Calculated properties

Task: estimate the DFT (PBEsol) result for the (10-10) surface of Ti6ZnAs2 in P-62m (17.8 Å film).
Answer: workfunction 3.9 eV

Task: estimate the DFT (r2SCAN) result for Hg substituting for In in BaInO3 in Pm-3m (1 in 7).
Answer: density of electronic states g(E) within roughly 0.4 eV on either side of the Fermi level 0.740 states/eV per atom

Task: estimate the r2SCAN+SOC result for a neutral Au-on-Pd antisite in Pd2Au3In3 in P31m (24-atom cell, from the pure elements).
Answer: energy of formation 0.9 eV

Task: estimate the PET-OMAD-S (machine-learned potential) result for the (110) surface of Ta9Nb2 in C2/m (8.9 Å film).
Answer: surface energy γ 2.7 J m⁻²

Task: estimate the r2SCAN+SOC result for the Mg$_{4}$Pt$_{3}$(0001) surface in R$\bar{3}$m (thickness t = 14.1 Å).
Answer: workfunction 3.3 eV

Task: estimate the r2SCAN+rVV10 result for ilmenite NiTiO$_{3}$ (remark: doubtful: it includes the strain energy of another functional's geometry).
Answer: ΔH$_{f}$ -2.6 eV per atom
As measured, it has a formation enthalpy of -1202.4 kJ/mol (298 K).

Task: estimate the DFT (PBEsol) result for a (110) film of VNi (about 9 Å thick ({100} on the underlying cubic axes), with Co for the outermost Ni).
Answer: density of electronic states g(E) within roughly 0.2 eV on either side of the Fermi level 1.312 states/eV per atom

Q: What does PET-OMat-S (machine-learned potential) give for Fe2Co2Al7 in C2/m?
A: The lowest Γ-point phonon frequency excluding acoustic modes (imaginary reported as negative) is 134.1 cm⁻¹.